Computed values

According to r2SCAN+rVV10 on rescaled PBEsol geometries, adsorbed atomic F on the (111) surface of Cu (space group Fm-3m) (unreconstructed, with the A step (close-packed, with a square microfacet), on the vicinal (557) surface with terraces 12.4 Å wide, one F per 7.6 Å of step) (remark: not checked against measurements) has a step binding energy (most stable step site vs. most stable terrace site, positive if the step is favored) of 0.36 eV, a step energy change Δβ per unit length (F moved from terrace to step) of -47 meV/Å, a log10 of the step-to-terrace site occupancy ratio (most stable site of each, dilute Boltzmann estimate at 25 °C) of 6.1, a log10 of the step-to-terrace site occupancy ratio (most stable site of each, dilute Boltzmann estimate at 200 °C) of 3.8 and a log10 of the step-to-terrace site occupancy ratio (most stable site of each, dilute Boltzmann estimate at 400 °C) of 2.7.
At the r2SCAN+rVV10 on rescaled PBEsol geometries level, the Al impurity on the (0001) surface of Ru (space group #194) (close-packed B step with a triangular microfacet, on unreconstructed stepped (011̄9) with terraces averaging 10.5 Å wide between alternating A- and B-type steps, one Al every 8.1 Å along the step) (remark: not checked against measurements) shows a step binding energy (most stable step site vs. most stable terrace site, positive if the step is favored) of 0.08 eV, a step energy change Δβ per unit length (Al moved from terrace to step) of -10 meV/Å, a log10 of the step-to-terrace site occupancy ratio (most stable site of each, dilute Boltzmann estimate at 25 °C) of 1.3, a log10 of the step-to-terrace site occupancy ratio (most stable site of each, dilute Boltzmann estimate at 200 °C) of 0.8 and a log10 of the step-to-terrace site occupancy ratio (most stable site of each, dilute Boltzmann estimate at 400 °C) of 0.6.
At the r2SCAN+rVV10 on rescaled PBEsol geometries level, the Ag impurity on the (111) surface of Pt (space group #225) (unreconstructed vicinal (332) surface, close-packed B-type steps (triangular microfacet), terrace width 12.8 Å, one Ag atom per 8.3 Å of step length) (remark: not checked against measurements) shows a step binding energy (most stable step site vs. most stable terrace site, positive if the step is favored) of 0.27 eV, a step energy change Δβ per unit length (Ag moved from terrace to step) of -33 meV/Å, a log10 of the step-to-terrace site occupancy ratio (most stable site of each, dilute Boltzmann estimate at 25 °C) of 4.6, a log10 of the step-to-terrace site occupancy ratio (most stable site of each, dilute Boltzmann estimate at 200 °C) of 2.9 and a log10 of the step-to-terrace site occupancy ratio (most stable site of each, dilute Boltzmann estimate at 400 °C) of 2.0.
According to r2SCAN+rVV10 on rescaled PBEsol geometries, atomic Cl_ads on the (111) face of Ag (space group #225) (unreconstructed vicinal (332) surface, close-packed B-type steps (triangular microfacet), terrace width 13.2 Å, one Cl atom per 8.6 Å of step length) (remark: not checked against measurements) has a step binding energy (most stable step site vs. most stable terrace site, positive if the step is favored) of 0.15 eV, a step energy change Δβ per unit length (Cl moved from terrace to step) of -18 meV/Å, a log10 of the step-to-terrace site occupancy ratio (most stable site of each, dilute Boltzmann estimate at 25 °C) of 2.6, a log10 of the step-to-terrace site occupancy ratio (most stable site of each, dilute Boltzmann estimate at 200 °C) of 1.6 and a log10 of the step-to-terrace site occupancy ratio (most stable site of each, dilute Boltzmann estimate at 400 °C) of 1.1.
According to DFT (PBEsol), adsorbed atomic O on the (111) surface of Rh (space group Fm-3m) (unreconstructed, with the A step (close-packed, with a square microfacet), on the vicinal (557) surface with terraces 13.1 Å wide, one O per 8.0 Å of step) (remark: not checked against measurements) has a step binding energy (most stable step site vs. most stable terrace site, positive if the step is favored) of 0.19 eV, a step energy change Δβ per unit length (O moved from terrace to step) of -24 meV/Å, a log10 of the step-to-terrace site occupancy ratio (most stable site of each, dilute Boltzmann estimate at 25 °C) of 3.3, a log10 of the step-to-terrace site occupancy ratio (most stable site of each, dilute Boltzmann estimate at 200 °C) of 2.0 and a log10 of the step-to-terrace site occupancy ratio (most stable site of each, dilute Boltzmann estimate at 400 °C) of 1.4.
At the RPBE on rescaled PBEsol geometries level, the solute Ag on the (111) surface of Ni (space group Fm-3m) (unreconstructed, with the A step (close-packed, with a square microfacet), on the vicinal (557) surface with terraces 12.0 Å wide, one Ag per 7.3 Å of step) (remark: not checked against measurements) shows a step binding energy (most stable step site vs. most stable terrace site, positive if the step is favored) of 0.43 eV, a step energy change Δβ per unit length (Ag moved from terrace to step) of -57 meV/Å, a log10 of the step-to-terrace site occupancy ratio (most stable site of each, dilute Boltzmann estimate at 25 °C) of 7.3, a log10 of the step-to-terrace site occupancy ratio (most stable site of each, dilute Boltzmann estimate at 200 °C) of 4.6 and a log10 of the step-to-terrace site occupancy ratio (most stable site of each, dilute Boltzmann estimate at 400 °C) of 3.2.
At the r2SCAN+rVV10 on rescaled PBEsol geometries level, the Ag impurity on the (110) surface of Mo (space group #229) (non-reconstructed (5 4 1̄) slab, steps ∥ [11̄1], 11.5 Å terraces, 8.1 Å of step per Ag atom) (remark: not checked against measurements) shows a step binding energy (most stable step site vs. most stable terrace site, positive if the step is favored) of 0.44 eV, a step energy change Δβ per unit length (Ag moved from terrace to step) of -53 meV/Å, a log10 of the step-to-terrace site occupancy ratio (most stable site of each, dilute Boltzmann estimate at 25 °C) of 7.4, a log10 of the step-to-terrace site occupancy ratio (most stable site of each, dilute Boltzmann estimate at 200 °C) of 4.6 and a log10 of the step-to-terrace site occupancy ratio (most stable site of each, dilute Boltzmann estimate at 400 °C) of 3.3.